First-principles data

r²SCAN+U gives CoMnCrO4 (space group No. 74) a bulk over shear modulus of 2.89, a longitudinal sound speed of 7.25 km/s, a transverse sound speed of 3.53 km/s, a mean sound speed of 3.96 km/s, a Debye temperature of 542 K and a minimum lattice thermal conductivity of 1.7 W/(m K).